| Formula | Symmetry | Theory | States at the Fermi level [per eV per atom] |
|---|---|---|---|
| hexagonal Ti2MnAl3 | #194 | r²SCAN | 0.42 |
| orthorhombic CuAg9 | #47 | r²SCAN | 0.27 |